Within HSE06@PBE, Zn<sub>2</sub>SSe (space group Pmn2<sub>1</sub>) (-0.8% biaxial strain in the (010) plane) is found to have a computed direct band gap of 2.652 eV.
Within PBE+D3(BJ), ZrBr (space group R-3m) (+0.8% biaxial strain in the (0001) plane) is found to have an average v<sub>F</sub> of 1.792 10⁵ m/s, an E<sub>strain</sub> of 1.230 meV atom⁻¹ and an average of the two in-plane principal stresses (tension taken as positive) of 1.099 GPa.
Within PET-MAD-S 1.6 (machine-learned potential), HfNb<sub>3</sub>Si<sub>3</sub>Ge (space group Pm) (-0.5% uniaxial strain along [010]) is found to have a volume per atom of 15.9 Å3/atom.
Within DFT-r2SCAN, LaSi (space group Cmcm) (remark: without LO-TO splitting) is found to have a highest optical phonon frequency at Γ of 305 cm^-1.
CoAg<sub>3</sub> (space group Cmmm) was studied in DFT-PBEsol, where its magnetic moment per atom equals 0.42 μB per atom.
NaBr<sub>2</sub>F (space group P4/mmm) was studied in WC, where its lowest q = 0 optical phonon frequency ν<sub>opt</sub> (minus sign if imaginary) equals 60.66 cm^-1.
B20 MnSi (space group P213) (-0.5% biaxial strain in the (001) plane) was studied in MACE-MPA-0 (machine-learned potential), where its E<sub>strain</sub> equals 0.695 meV atom⁻¹ and its average of the two in-plane principal stresses (tension taken as positive) equals -1.922 GPa.
Ge2Sn (space group P3m1) was studied in DFT-PBE, where its volume per atom equals 28.0 Å3/atom.